Computed values

Q: What does HISS give for a Ga vacancy near the Al2O3/In0.5Ga0.5As(001) (As-terminated) interface (5.4 Å into the In0.5Ga0.5As from interface 1, the upper As-terminated (001) face of In0.5Ga0.5As against Al2O3, at a site bonded to 4 As) (remark: one site in one model; a metastable level in HSE06; the defect moves or rebonds away from this site; not converged with the cell's size; the same calculation in HSE06 missed its lab check)?
A: The transition level above valence band of In0.5Ga0.5As (0/-1) is 0.54 eV.